DFT results

With HSE06 (partly with r2SCAN force constants) + T-matrix and Boltzmann transport, we obtain for Li on Sn's site in rutile SnO2 [P42/mnm] (charge -3, no free-carrier scattering, 1e20 defects/cm³, averaged over directions) (remark: the same calculation in r2SCAN missed its lab check on dopants that give free carriers; the defect's scattering is probably a little low) a lattice thermal conductivity κL at 300 K including only the force-constant perturbation of the defect of 26.7 W m⁻¹ K⁻¹.

With rev-vdW-DF2, we obtain for the reaction MoH2Cp2* + H* → MoH2(Cp)* + CpH* on Mo(321) (remark: this method puts whole depositions too far uphill) a reaction energy relative to isolated adsorbed species, without coadsorbate interactions of -0.63 eV.

With r2SCAN-D4/SMD//B3LYP-D4, we obtain for the aqueous reaction Si(NH2)2NH(SiH2NH)2 (ring cluster model of silicon nitride) + HF with Si–N cleavage at Si(NH2)2-NH (extra explicit waters: 3, etchant: 1 M, mechanism: associative) (remark: this method missed its lab check) a reactant-complex free energy at 25 °C, referenced to the free reactants of -7.5 kJ/mol, a ΔG‡(TS1) vs. separated reactants (Si–F formation, 25 °C) of 18.6 kJ/mol, a ΔG of the first intermediate (adduct) vs. separated reactants at 25 °C of -31.6 kJ/mol, a G_rel of intermediate 2 (adduct, 25 °C, reference: reactants at infinite separation) of 4.4 kJ/mol, a free energy of the H-transfer transition state TS3 relative to the isolated reactants at 25 °C of 6.0 kJ/mol and an Int3 adduct free energy vs. free reactants (25 °C) of -12.3 kJ/mol.

Calculations on GaN (wurtzite), Li content 4.17% and Zr content 8.33% of cation sites (fully relaxed, single Ga42Zr4Li2N48 SQS, single domain) with r2SCAN+rVV10 (remark: not checked against measurements) yield an elastic stiffness coefficient c11 (Voigt notation) of 317 GPa, an elastic stiffness coefficient c12 (Voigt notation) of 131 GPa, an elastic stiffness coefficient c13 (Voigt notation) of 105 GPa, an elastic stiffness coefficient c33 (Voigt notation) of 330 GPa and an elastic stiffness coefficient c44 (Voigt notation) of 84 GPa.

Calculations on the reaction [C2H3O2]* + Hf(NMe2)4 → NMe2* + [C2H3O2]Hf(NMe2)3* (Hf(NMe2)4 = tetrakis(dimethylamido)hafnium) at a full inhibitor layer of acetic acid (bound by AcOH + OH* → C2H3O2* + H2O; 5.4 per nm²), less one molecule per cell, on amorphous Al2O3 with 7.2 OH per nm² (1.11 nm² cell, gas at 10 Pa) with transition-state theory on rev-vdW-DF2//r2SCAN+rVV10 (remark: not checked against measurements; in the adsorbed product the ligand only bridges to the surface; one patch of a glass that a learned potential made; the reference layer relaxed to a lower form; the slab has a lower form; with estimated vibrations) yield a log10 of the backward rate constant (s⁻¹) at 250 °C of -1.0.

Calculations on the gas-phase dissociation SiClBrI2 → SiBrI2 + Cl with CCSD(T)//ωB97X-D3(BJ) (remark: not checked against measurements) yield a bond dissociation energy (BDE) at 0 K of 4.34 eV.

With r2SCAN, we obtain for interstitial H near the interface of amorphous Al2O3 on amorphous InGaZnO4 (5.2 Å into the amorphous Al2O3 from interface 2, bonded to 1 O at charge +1, bonded to 1 Al at charge -1, Fermi level at the VBM of amorphous InGaZnO4, against H2 molecules) (remark: one site in one model; not checked against measurements) a formation energy (q = +1) of -2.10 eV, a formation energy (q = 0) of 2.37 eV and a formation energy (q = -1) of 3.55 eV.

Calculations on an O atom (bonded to 1 Ga and 3 Zn; 2.46 Å from the defect) at interstitial H (charge -1; as a hydroxyl; nearest metals Ga at 2.4 Å, Zn at 2.4 Å, Zn at 2.6 Å, Zn at 2.7 Å and Zn at 2.9 Å) in amorphous 2:1:2 indium-gallium-zinc oxide with r2SCAN (remark: such values missed their lab check; a learned potential made the glass; metals trap two of the electrons, and in HSE06 such forms are almost never as stable as charge +1; includes a lasting rearrangement of the glass) yield a ¹⁷O quadrupolar coupling constant C_Q of 2.02 MHz and a η (EFG) of 0.69.

Calculations on Mo on the Al site in B2 nickel monoaluminide [Pm-3m] with RPBE (remark: not checked against measurements) yield a relaxation volume ΔV_rel of 4.4 Å3, a strain derivative of the formation energy under tensile biaxial strain in the (001) plane of -28 meV/% and a formation energy change per unit tensile strain under [100] uniaxial stress of -8 meV/%.

With r2SCAN+rVV10, we obtain for a 6-atom Co cluster on bare ZrN(100) (unreacted with the surface) (remark: this method missed its lab check; the flat form isn't level) an energy of the heaped or upright form less the flat-lying form of -0.91 eV.

With HSE06 ΔSCF on r2SCAN+rVV10 geometries, we obtain for an I atom (in H2ISi; bonded to Si; accepting an H bond from O) of the adsorbed product of the step O-H* + SiH2I2 → O-SiH2I* + HI on (101) face of alpha-cristobalite SiO2 carrying 4.9 hydroxyls per square nanometre as single silanols (surface coverage 0.61 nm⁻²) (remark: its lab check passed, but had no case like this; the product may have lower forms) an I 3d5/2 core-level binding energy (CLBE, from the surface's pre-adsorption vacuum level, aligned to one measured peak) of 626.26 eV.

With PBE0-D3(BJ)//ωB97X-D3(BJ), we obtain for the gas-phase ion-pair formation e⁻ + SnMe3(GeH3) → SnMe3⁺ + GeH3⁻ + e⁻ (remark: not checked against measurements) a thermochemical threshold Eth(0 K) of 7.48 eV.

With a collision-limit estimate on PBE0-D3(BJ) with Lindemann falloff, we obtain for the gas-phase reaction SiCl3CH3 → CH3 + SiCl3 (remark: not checked against measurements) an upper-limit log10 k (k in s⁻¹) at 300 °C with 100 Pa of N2 as bath gas of -16.0.

With transition-state theory on r2SCAN+rVV10, we obtain for the etch step *Rh + *Br → RhBr(g) (the Rh is an adatom, and takes Br from the terrace) on Br-covered Rh(111) (1.0 Br atoms per nm² on the terrace) (periodic surface cell, 0.99 nm² in area) (remark: not checked against measurements; r2SCAN+rVV10's magnetism here may be an artefact; the products lie above the transition state) a log10 of the rate constant in reciprocal seconds for surmounting the barrier from the start of the path, at 25 °C of 9.4, a log10 of the rate constant in reciprocal seconds for surmounting the barrier from the start of the path, at 250 °C of 10.8 and a log10 of the rate constant in reciprocal seconds for surmounting the barrier from the start of the path, at 600 °C of 11.5.

With LAK, we obtain for YNiGe2 [Cmcm] (at the r2SCAN equilibrium geometry, lattice constants ordered a < c < b) a ρ₀λ product along a (constant mean free path approximation) of 13.3 ×10⁻¹⁶ Ω m², a b-axis ρ₀λ figure of merit in the constant-mean-free-path approximation of 21.8 ×10⁻¹⁶ Ω m², a product of bulk resistivity and electron mean free path for current along c, with constant mean free path of 12.8 ×10⁻¹⁶ Ω m² and a resistivity × mean free path (constant MFP, based on direction-averaged conductivity) of 15.1 ×10⁻¹⁶ Ω m².

Calculations on an In atom (with a share of the trapped electrons; neighbours O at 2.10, 2.12 and 2.19 Å; nearest metal Zn at 2.53 Å; 1.8 Å from the defect) at an O vacancy (charge 0; the missing O was bonded to 2 In and 1 Zn; nearest metals In at 1.8 Å, Zn at 2.1 Å, In at 2.5 Å, Ga at 3.1 Å and Ga at 3.6 Å) in low-density amorphous InGaZnO4 (5.24 g/cm³) with HSE06 ΔSCF on r2SCAN geometries (remark: not checked against measurements; a learned potential made the glass) yield an In 3d chemical shift in binding energy, referenced to the average of all In sites in the defect-free film of 0.06 eV.

With LAK, we obtain for Nb5B6 [Cmmm] (at the r2SCAN equilibrium geometry, lattice constants ordered a < c < b) a ballistic conductance per unit area across the (001) plane of 0.567 ×10¹⁵ S/m², a ballistic conductance per unit area across the (100) plane of 0.622 ×10¹⁵ S/m², a ballistic conductance per unit area across the (010) plane of 0.575 ×10¹⁵ S/m², a ballistic conductance per unit area across the (110) plane of 0.623 ×10¹⁵ S/m², a ballistic conductance per unit area across the (101) plane of 0.583 ×10¹⁵ S/m² and a ballistic conductance per unit area across the (011) plane of 0.566 ×10¹⁵ S/m².

With r2SCAN+rVV10, we obtain for Hf0.5Zr0.5O2:Ti (6.25 cat%) in the monoclinic P21/c phase (εxx = εyy = +2% referred to the polar phase's (001) plane, this phase's own lowest-energy orientation, one SQS realization, Hf15Zr15Ti2O64) a volumetric mass density of 7.764 g/cm3 and an effective phonon frequency of the polar modes of 341 1/cm.

With scalar-relativistic r2SCAN, we obtain for a free pair of neutral lithium and selenium atoms (ΔE = E_pair − ΣE_atom, lowest electronic state identified) (remark: not checked against measurements) a V(r = 0.35 Å) of 603.0 eV, a V(r = 0.4 Å) of 442.9 eV, a V(r = 0.45 Å) of 331.1 eV, a V(r = 0.5 Å) of 248.9 eV, a V(r = 0.6 Å) of 142.5 eV and a V(r = 0.7 Å) of 84.54 eV.

Calculations on interstitial Zr in Zr4Al3 [P6/mmm] with RPBE + transition-state theory with r2SCAN vibrations (remark: the same calculation in r2SCAN missed its lab check on diffusion in compounds; its lowest form is Zr on Al's site plus Al interstitial; a lower path may exist) yield a log10 D_defect (cm²/s) at 300 °C, in-plane (⊥ c) of -8.0.

Calculations on the reaction Ta(NH)Cl2* → TaNCl2* + H* on N-terminated ε-TaN(10-11) with r2SCAN+rVV10//rev-vdW-DF2 (remark: the same calculation in rev-vdW-DF2 missed its lab check; the barrier may be far too high, as the path may not begin at the reactant's lowest pose) yield an activation barrier relative to the adsorbed reactant of 1.18 eV.

With r2SCAN+rVV10//rev-vdW-DF2, we obtain for the reaction 5 Mo((CH3)3CN)2(N(CH3)2)2(g) + 3 SiCl4(g) → Mo5Si3(s) + 10 CH3C(CH2)CH3(g) + 10 CH3NCH2(g) + 4 H2(g) + 5 N2(g) + 12 HCl(g) (remark: this method missed its lab check, putting depositions too far uphill) a reaction energy without zero-point or thermal corrections of 28.00 eV, a Gibbs free energy of reaction at 200 °C and 1 bar partial pressure of each gas of 0.65 eV, a Gibbs free energy of reaction at 300 °C and 1 bar partial pressure of each gas of -4.27 eV and a Gibbs free energy of reaction at 400 °C and 1 bar partial pressure of each gas of -9.19 eV.

With DD-PBE0, we obtain for N occupying the oxygen site in amorphous 5:1:3 In-Ga-Zn oxide (on O site, pre-defect bond distances 1.88 Å to Ga and 2.16/2.18/2.23 Å to In, EC − EF = 0, w.r.t. ½N2 and ½O2) (remark: a learned potential made the glass; not checked against measurements, and a related check on crystals missed; one site in one model) a defect formation energy, q = +1 of 5.86 eV and a defect formation energy, q = -1 of 4.34 eV.

With r2SCAN, we obtain for B-substituted Si3Ge (P-4m2, 1.56% of Ge atoms replaced, dopant density 1.9×10²⁰ cm⁻³) (ordered alloy, periodic dopants in charge state q = 0, undoped lattice parameters from r2SCAN, w/o SOC) (remark: not checked against measurements) a penetration of the Fermi level into the valence band of the impurity-free host with as many holes in a uniform negative background of 0.124 eV.

With rev-vdW-DF2, we obtain for the reaction Ir(Me-amd)* + H* → Ir* + HMe-amd* on Al/Ir-terminated IrAl(110) (HMe-amd: N,N'-dimethylacetamidine, Me-amd: N,N'-dimethylacetamidinate) (remark: this method puts whole depositions too far uphill) a reaction energy relative to isolated adsorbed species, without coadsorbate interactions of 0.60 eV.

Calculations on a Zn atom (bonded to 3 O and 1 H; to 4 O without the defect; 1.72 Å from the defect) at an O vacancy holding one H (charge +1; as H on metal; the missing O was bonded to 1 In, 1 Ga and 1 Zn; nearest metals Zn at 1.8 Å, Ga at 2.0 Å, In at 2.7 Å, Zn at 3.3 Å and Zn at 3.4 Å) in amorphous In-Ga-Zn oxide (In:Ga:Zn = 5:1:6) with r2SCAN (remark: such values missed their lab check; a learned potential made the glass) yield a ⁶⁷Zn NQCC (C_Q) of -25.6 MHz and a η (EFG) of 0.67.

Calculations on Tc on Hf's site in monoclinic HfO2 [P21/c] (net spin 1 μB at charge +2 and 2 μB at charge +1) with r2SCAN (remark: such energies were too low in their lab check) yield an Eem for electron capture at q = +2 (vertical, if radiative) of 3.16 eV.

Calculations on the polar Pca2₁ phase of HfO2 with 3.12 cat.% Sr and compensating vacancies on 1.56% of O sites (Hf31SrO63 SQS (one configuration), (001) film strained biaxially by -3%, collective polarization reversal, o-t-o path) with r2SCAN+rVV10 (remark: this method missed its lab check; real films switch at far lower fields) yield a homogeneous-switching coercive field from the path's steepest slope, forward of 18.2 MV/cm and an intrinsic coercive field from max. dE/dP along the path, backward switching of 9.6 MV/cm.

With PBEsol, we obtain for the Σ11 (113)[1-10] symmetric tilt grain boundary in diamond-cubic Ge (remark: not checked against measurements) an ideal work of separation of 1.89 J/m^2.

With a collision-limit estimate on PBE0-D3(BJ), we obtain for the gas-phase reaction Ti(iBu)4 → Ti(iBu)3 + iBu (remark: not checked against measurements) an upper limit of log10 k∞ (k∞ in s⁻¹) at 200 °C of -5.9, an upper limit of log10 k∞ (k∞ in s⁻¹) at 300 °C of -1.2 and an upper limit of log10 k∞ (k∞ in s⁻¹) at 400 °C of 2.1.

With RPBE on rescaled r2SCAN geometries, we obtain for a freestanding 0.75-nm-diameter nanowire oriented along the [010] direction of rhodium silicide (RhSi) [Pnma] (longitudinal transport at 300 K, one 10-atom Rh5Si5 unit per period) (remark: not checked against measurements; functionals differ widely on its moments; its moments gain little, and may vanish with more k-points) a G_ball (ΔEF = -0.2 eV) of 2.88 G₀, a G_ball (ΔEF = -0.1 eV) of 2.73 G₀, a G_ball (ΔEF = +0.1 eV) of 3.72 G₀ and a G_ball (ΔEF = +0.2 eV) of 3.79 G₀.

With DD-PBE0 on r2SCAN+rVV10 geometries, we obtain for perovskite SrHfO3:Ba (4 Ba_Sr per 8 f.u.) (one quasi-random cell, stress-free, space group Pmm2) (remark: not checked against measurements) a calculated electronic band gap of 5.92 eV.